First-principles data

Calculations on CsSrTeCl [P4/nmm] with r2SCAN yield a formation energy of -2.10 eV/atom.

With r2SCAN, we obtain for NaBaCrH₆ [F4̄3m] a formation energy of -0.39 eV/atom.

With r2SCAN, we obtain for Zr2Cu6P5 [R-3m] a formation energy of -0.58 eV/atom.

Calculations on Pt₂SnGeTe₂ [P1̄] with r2SCAN+rVV10 yield a formation energy of -0.51 eV/atom.

Calculations on Lu2ZnO4 [Fd-3m] with HSE06 yield a formation energy of -2.93 eV/atom.

With r2SCANh, we obtain for MgZnSeS [I2₁2₁2₁] a formation energy of -1.26 eV/atom.

With r2SCAN, we obtain for FeTe [Amm2] a formation energy of 0.06 eV/atom.

With r2SCAN, we obtain for double perovskite LiPr₂IrO₆ a formation energy of -2.53 eV/atom.

Calculations on Sc₅Ta₄N₆ [P3̄m1] with r2SCAN yield a formation energy of -1.63 eV/atom.

Calculations on Gd2Pt15In3 [R-3m] with r2SCAN yield a formation energy of -0.65 eV/atom.

Calculations on α-NO₂ with r2SCAN+rVV10 yield a formation energy of -0.23 eV/atom.

With r2SCAN, we obtain for Mn3Ni4Sn [I4/mmm] a formation energy of -0.24 eV/atom.

With r2SCAN+U, we obtain for PbBiFeTiO₆ [Imm2] a formation energy of -2.03 eV/atom.

With r2SCAN, we obtain for BaAu₂Pb₂ [I4/mmm] (non-spin-polarized) a formation energy of -0.49 eV/atom.

With r2SCAN, we obtain for Sc₂Zr₃N₆ [C2/m] a formation energy of -1.90 eV/atom.

With r2SCAN, we obtain for Cs₂CoO₂ [C2/c] a formation energy of -1.25 eV/atom.

Calculations on Ta4VSi3 [I4/mcm] with PBE yield a formation energy of -0.64 eV/atom.

Calculations on Ca₂InAl₃P₄ [P3m1] with r2SCAN yield a formation energy of -0.85 eV/atom.

Calculations on ScMnBi₂ [P6̄m2] with r2SCAN yield a formation energy of -0.42 eV/atom.

Calculations on Li₄Ba [I4/mmm] with PBE yield a formation energy of 0.04 eV/atom.

Calculations on C15b AuBe₅ with PBE yield a formation energy of -0.09 eV/atom.

Calculations on pyrite-type MgSe2 [Pa-3] with PBE yield a formation energy of -0.83 eV/atom.

Calculations on Sc3Cu4Si4 [Immm] with r2SCAN yield a formation energy of -0.65 eV/atom.

With r2SCAN+U+rVV10, we obtain for NiMn2VO6 [P1] a formation energy of -1.97 eV/atom.